The etch step (*N)2(*NH)Si(SH) + H2O(g) → (*N)2Si(OH)(SH)···*NH2 (H2O adding across the Si-N back bond (to *NH)) on (0001) surface of β-Si3N4 terminated by NH2 (6.0 nm⁻²) and NH (6.0 nm⁻²) (cell area 1.50 nm²) was studied in transition-state theory on rev-vdW-DF2//r2SCAN+rVV10 (remark: r2SCAN+rVV10 missed its lab check on barriers), where its log₁₀ of the barrier-crossing rate (s⁻¹ per free site) from the gas phase at 25 °C and 1 Torr equals -20.8, its log₁₀ of the barrier-crossing rate (s⁻¹ per free site) from the gas phase at 250 °C and 1 Torr equals -11.2, its log₁₀ of the barrier-crossing rate (s⁻¹ per free site) from the gas phase at 600 °C and 1 Torr equals -6.0, its log10 k (k in s⁻¹, reaction from the adsorbed state, 25 °C) equals -16.2, its log10 k (k in s⁻¹, reaction from the adsorbed state, 250 °C) equals -4.2 and its log10 k (k in s⁻¹, reaction from the adsorbed state, 600 °C) equals 2.1.
Within ωB97M-V/C-PCM//B3LYP-D4 with no outer waters, the complexation of aqueous [SnF(OH)3(H2O)2] by HF to form [SnF2(OH)2(H2O)2] with loss of H2O (remark: not checked against measurements, and ωB97M-V/SMD's mean absolute error on binding constants is 8.1 log units) is found to have a log K at 25 °C of 6.3.
Within r2SCAN+rVV10, one Xe atom in borophosphosilicate glass (BPSG) with 3 B and 2 P atoms per 14 Si atoms (Si28B6P4O75 cell) (at one cell's limiting aperture, a ring window of 5 Si, 2 B and 7 O atoms, centered 2.01 Å from the closest atom of the undeformed glass, nearest contact Xe–O 2.71 Å) (remark: not checked against measurements; the glass is a bond-switching model; bonds of the glass change; counted from a lower form of the glass) is found to have an ETS − E_gas for permeation (TS: highest point of the easiest path through the glass, gas: free-gas reference state) of 3.45 eV, an activation energy for diffusion, from the most stable site to the top of the easiest path through the glass of 3.58 eV and a ZPE correction to the permeation barrier of 0.02 eV.
Mo on free-standing 1L h-BN with a V_B under +6% biaxial strain (tensile) was studied in RPBE on r2SCAN+rVV10 geometries (remark: the same calculation in r2SCAN+rVV10 missed its lab check), where its Eb at the lowest-energy site, relative to the free atom (positive = bound) equals 9.05 eV, its transition-state energy relative to the isolated atom, for passage through the sheet equals -8.45 eV, its most favourable site energy, adatom on the perfect sheet taken as zero equals -9.15 eV and its energy relative to an adatom on the pristine sheet at the transition state for passing through equals -8.55 eV.
The reaction C4H9S* + H2O → BuSH + OH* at a full inhibitor layer of butanethiol (bound by BuSH → C4H9S* + ½ H2; 5.9 per nm²) on bare Mo(110) (1.54 nm² cell) was studied in r2SCAN+rVV10 (remark: this method missed its lab check on layers' densities and losses), where its ΔE_rxn (separated reactants → adsorbed products) equals 0.27 eV, its energy of the separated products relative to the separated reactants equals 1.65 eV and its gaseous product desorption energy equals 1.38 eV.
Within r2SCAN+rVV10//rev-vdW-DF2, the reaction CH3CC* + O* → CH2CC* + OH* on Cu(111) (remark: not checked against measurements) is found to have a reaction energy E_rxn, non-interacting separate adsorbates of -0.05 eV.
F-substituted 4H-SiC(0001):OH (initially one OH per top-layer Si, 6.1 OH nm⁻² replaced) (0.98 nm² supercell) was studied in r2SCAN+rVV10 (remark: on the hexagonally stacked one of this polytype's two terraces; the starting surface has a lower form; this method missed its lab check on level shifts), where its highest occupied state of the slab's upper half relative to the vacuum level equals -6.88 eV and its conduction band edge of the slab's upper half on the absolute (vacuum) scale equals -3.88 eV.
A Cl atom (bonded to Si; Cl-Si 2.18 Å; one of 2 alike) of intact adsorbed SiCl4 on amorphous Al2O3 with 7.2 OH per nm² (coverage 0.90 per nm²) was studied in r2SCAN ΔSCF on r2SCAN+rVV10 geometries (remark: its lab check passed, but had no case like this; one small patch, and a learned potential made the glass; the surface is metastable, as it has a lower form; a bond of the surface opens), where its Cl 2p3/2 core-electron binding energy (CEBE) from the adsorbate-free substrate's vacuum level on a scale anchored to one measured line equals 203.97 eV.
Within scalar-relativistic LDA, an isolated pair of neutral Br and Xe atoms (lowest electronic state found, classical scattering by the repulsive part of the potential, by centre-of-mass energy) (remark: not checked against measurements) is found to have a momentum-transfer cross section at 100 eV of 5.52 Å², a momentum-transfer cross section at 300 eV of 3.36 Å², a momentum-transfer cross section at 1000 eV of 1.82 Å² and a momentum-transfer cross section at 3000 eV of 0.949 Å².
the gas-phase reaction TaEtCl4 → TaHCl4 + C2H4 was studied in ωB97M-V//PBE0-D3(BJ) (remark: not checked against measurements), where its reaction enthalpy ΔHr at T = 298 K equals 121.9 kJ/mol, its ΔrG (298 K, 1 bar) equals 76 kJ/mol, its ΔrG (500 K, 1 bar) equals 44 kJ/mol and its ΔrG (700 K, 1 bar) equals 13 kJ/mol.
Hf(NEtMe)4 adsorbed on amorphous HfO2 with 6.7 OH per nm² (coverage 0.42 per nm², intact) was studied in r2SCAN+rVV10 (remark: partly dissociated, with a bond stretched by over 18%; one small patch, and a learned potential made the glass; at best metastable, as a reacted form is lower in r2SCAN+rVV10), where its Bader charge on the adsorbate (net, positive for electron loss) equals 0.01 e and its ΔE_vac on adsorption equals 0.14 eV.
Within PBE0-D3(BJ)//ωB97X-D3(BJ), gaseous TaCl3 (name: tantalum trichloride) (remark: a ground state's spin is unsure) is found to have a ΔE_elec(triplet − singlet) of -0.03 eV.
Interstitial H in C [Fd-3m] (charge 0, spin 1/2, about D3d symmetry, nucleus: C with 4 C at 1.52 to 1.55 Å, 2.29 Å from the atom with the most spin, mean of 6 alike) was studied in HSE, where its isotropic ¹³C hyperfine coupling constant equals 19.5 MHz, its axial component b of the carbon-13 hyperfine tensor (A∥ = a + 2b) equals 1.72 MHz, its Voronoi spin population of the atom equals 0.016 electrons, its s contribution to the site's PAW-sphere spin magnetisation equals 0.003 electrons and its PAW-sphere p spin population of the atom equals 0.007 electrons.
Within optB88-vdW on rev-vdW-DF2 geometries, an ordered monolayer of the thiol C2H6S (R-SH → RS* + ½ H2, R = ethyl) on (110) face of bare tantalum (5.21 molecules/nm², 2 per cell) (remark: not checked against measurements) is found to have a per-molecule reaction energy ΔEr (from the uncoated surface and gaseous reactant, ΔEr < 0 favorable) of -2.72 eV.
A surface Ru atom (bonded to 9 Ru, and to N of the adsorbate; 0.1 Å above the adsorbate-free surface's top heavy atom; one of 2 alike) beside intact adsorbed Hf(NMe2)4 on clean (0001) surface of ruthenium (coverage 0.99 × 10¹⁴ cm⁻²) was studied in r2SCAN ΔSCF on r2SCAN+rVV10 geometries (remark: its lab check passed, but had no case like this), where its Ru 3d5/2 binding energy (referenced to the Fermi level, calibrated to one measured line) equals 279.78 eV, its Ru 3d5/2 chemical shift referenced to the substrate's own Ru 3d5/2 line equals -0.21 eV, its Ru 3d5/2 CLS in the initial-state approximation, relative to the substrate peak equals -0.22 eV and its final-state component of the Ru 3d5/2 CLS (referenced to the substrate line) equals 0.01 eV.
Within harmonic transition-state theory on optB88-vdW//rev-vdW-DF2, the reaction AlHF2* → AlF2* + H* on Ir(111) (remark: the same calculation in rev-vdW-DF2 missed its lab check on barriers; no saddle was found on the path) is found to have a log10 of the site-normalized backward rate constant in s⁻¹ at unit coverages, 300 °C of 12.6 and a log10 of the fraction of gas-phase collisions with the surface that lead to reaction at 300 °C of 0.0.
Y on Hf's site in a stack of monoclinic HfO2(010) between TiN(001) electrodes (2.8 Å from the electrode's outer plane at interface 1, at a site bonded to 7 O, 9.4×10¹³ per cm²) was studied in HSE (remark: one site in one model), where its number of electrons the electrode gains from the defect, from Bader analysis equals -0.43 and its net atomic charge of Y from Bader analysis equals 2.27 e.
strontium-doped zinc blende ZnO, 4.17 at.% on the cation sublattice (fully relaxed, single Zn46Sr2O48 SQS) was studied in DFT-LDA (remark: not checked against measurements), where its unit-cell dimension a equals 4.524 Å.
Within r²SCAN, an H atom (neighbours Zn at 1.78 Å (which has 4 O), Ga at 1.80 Å (4 O), In at 2.08 Å (5 O); nearest O at 2.41 and 2.43 Å) at interstitial H (charge -1; as H on metal; nearest metals Zn at 1.8 Å, Ga at 1.8 Å, In at 2.1 Å, In at 2.7 Å and Zn at 3.1 Å) in InGaZnO4 (amorphous) (remark: such values missed their lab check, which had only other elements; a learned potential made the glass; usually not the lowest form at this charge) is found to have a ²H quadrupolar coupling constant (C_Q) of 0.045 MHz and an asymmetry parameter η of the electric field gradient tensor of 0.75.
Within GGA-PBEsol, rutile TiO2 with 1 Ti replaced by Sn in a supercell of 8 formula units (coherent (110) epilayer on MoO2 substrate, SG Cm) (remark: not checked against measurements) is found to have an ω_min of the optical phonons at Γ (24-atom cell, nonanalytic term excluded) of 59 cm^-1 and a maximum optical phonon frequency at Γ (24-atom cell, LO–TO splitting neglected) of 806 cm^-1.
Zr substituting for Al in w-aluminum nitride (N↑ − N↓ equivalent to 1 μB at q = 0 and 2 μB at q = -1) was studied in HSE (remark: such energies were too low in their lab check), where its vertical photoionisation energy for electron release from charge state -1 equals 1.09 eV and its Eem for hole capture at q = -1 (vertical, if radiative) equals 4.50 eV.
Within harmonic transition-state theory on RPBE//rev-vdW-DF2, the CH3CH(CH3)O* + NH3* → CH3CH(CH3)OH* + NH2* step on the (100) surface of TiN with mixed N/Ti termination (remark: the saddle has no imaginary mode on a rigid slab) is found to have a log10 of the forward rate constant in site⁻¹ s⁻¹ at 200 °C and unit coverages of 3.3, a log10 of the forward rate constant in site⁻¹ s⁻¹ at 300 °C and unit coverages of 5.1 and a log10 of the forward rate constant in site⁻¹ s⁻¹ at 400 °C and unit coverages of 6.0.
An O vacancy in HZO (HfZrO4) [Pc] (O position, neighbour shell 2 Hf + 2 Zr averaging 2.19 Å, spin moment 1 μB at q = -1, 0 μB at q = -2) was studied in HISS (remark: such values missed their lab check), where its reorganization energy in charge state -1, from the optimized geometry of charge state -2 equals 0.83 eV, its Huang–Rhys factor in charge state -1, starting from the geometry of charge state -2 equals 20, its effective phonon energy at charge -1, -1/-2 configuration coordinate equals 33 meV, its reorganization energy in charge state -2, from the optimized geometry of charge state -1 equals 0.75 eV, its Huang–Rhys factor in charge state -2, starting from the geometry of charge state -1 equals 18 and its effective phonon energy at charge -2, -1/-2 configuration coordinate equals 33 meV.
The reaction [C7H5O2]* + Ru(tmm)(CO)3 → [C7H5O2]Ru(tmm)(CO)2* + CO (Ru(tmm)(CO)3 = tricarbonyl(trimethylenemethane)ruthenium) at a full inhibitor layer of benzoic acid (bound by PhCOOH + OH* → C7H5O2* + H2O; 0.7 per nm²) on methylated a-SiO2 slab modeling SiOCH, bearing 2.8 Si-CH3 groups and 1.4 OH groups per nm² (surface cell area 1.45 nm²) was studied in r2SCAN+rVV10 (remark: an unconfirmed saddle; one patch of a glass that a learned potential made; the slab may have a lower form), where its Bader charge of the reacting O atom at the transition state equals -1.23 e, its Bader charge of the reacting Ru atom at the transition state equals 0.89 e and its Bader charge of the reacting C atom at the transition state equals 1.17 e.